Calculations on Mg₂Cd₂BeTe₅ [R3m, #160] with DFT (PBEsol) yield a lowest ω_opt(Γ) (< 0 if imaginary) of 21.42 1/cm, an in-plane (⊥ c) lattice thermal conductivity at 300 K of 3.791 W m⁻¹ K⁻¹, an average high-frequency dielectric constant of 7.171 and a polarization-averaged long-wavelength refractive index of 2.678.

Calculations on LiFeO₃ [R3̄, #148] with MACE-MPA-0+D3(BJ) (machine-learned potential) yield a lowest ω_opt(Γ) (< 0 if imaginary) of 175.0 1/cm.

Calculations on CuSi2 [P4/mmm] with PET-OMat-S (machine-learned potential) yield a lowest ω_opt(Γ) (< 0 if imaginary) of 79.57 1/cm.

Calculations on MgZrIrCo [F4̄3m, #216] (+1.5% (110) biaxial strain) with hybrid DFT (HSE06) yield a lowest ω_opt(Γ) (< 0 if imaginary) of 175.4 1/cm.

With DFT (PBEsol), we obtain for AgAl₃Bi₂Te₂ [P4̄m2, #115] a lowest ω_opt(Γ) (< 0 if imaginary) of 31.93 1/cm, a directionally averaged lattice thermal conductivity κ_L at 300 K of 3.847 W m⁻¹ K⁻¹, an in-plane (⊥ c) lattice thermal conductivity at 300 K of 4.583 W m⁻¹ K⁻¹ and an isotropic average of the lattice thermal conductivity tensor at 300 K in the absence of isotopic disorder of 3.869 W m⁻¹ K⁻¹.

With DFT (PBEsol), we obtain for Nb4AlSnC2 [P-6m2] a lowest ω_opt(Γ) (< 0 if imaginary) of 78.31 1/cm, a phonon-induced electrical resistivity parallel to the basal plane at 300 K of 16.04 micro-ohm cm, a c-axis resistivity due to electron-phonon scattering at 300 K of 98.50 micro-ohm cm, a λ of 0.501 and a mean free path of electrons at 300 K of 6.342 nm.

With HSE12s, we obtain for MgZrZn [P4/nmm, #129] (biaxially strained by +3.6% in the (001) plane, cell otherwise fixed) a lowest ω_opt(Γ) (< 0 if imaginary) of 80.44 1/cm.

With DFT (PBEsol), we obtain for ZrTaSn₂S₈ [C2/m, #12] a lowest ω_opt(Γ) (< 0 if imaginary) of -47.32 1/cm.

Calculations on TiV₂Ru [F4̄3m, #216] (at a pressure of 6 GPa) with PET-MAD-S 1.6 (machine-learned potential) yield a lowest ω_opt(Γ) (< 0 if imaginary) of 227.0 1/cm.

With PET-OMat-S (machine-learned potential), we obtain for Ba2NiZnAs2 [P-6m2] a lowest ω_opt(Γ) (< 0 if imaginary) of 59.55 1/cm.

With MACE-MPA-0 (machine-learned potential), we obtain for B₂PSb [R3m, #160] a lowest ω_opt(Γ) (< 0 if imaginary) of 75.36 1/cm.

With DFT (PBEsol), we obtain for TiRh3 [Pm-3m] (+3% uniaxial strain along [111]) a lowest ω_opt(Γ) (< 0 if imaginary) of 152.4 1/cm.

With PET-OMat-S (machine-learned potential), we obtain for V₃Au₅ [Amm2, #38] a lowest ω_opt(Γ) (< 0 if imaginary) of 39.72 1/cm.

Calculations on Mg₂PH [R3̄m, #166] with DFT (r2SCAN) yield a lowest ω_opt(Γ) (< 0 if imaginary) of -341.4 1/cm.

Calculations on SiH₃Br [Cmc2₁, #36] with DFT-LDA yield a lowest ω_opt(Γ) (< 0 if imaginary) of 48.95 1/cm.

Calculations on Ni₂In₃ [P3̄m1, #164] (uniaxial ε_[112̄0] = +1.6%, ε_⊥ = 0) with MACE-MPA-0 (machine-learned potential) yield a lowest ω_opt(Γ) (< 0 if imaginary) of 90.70 1/cm.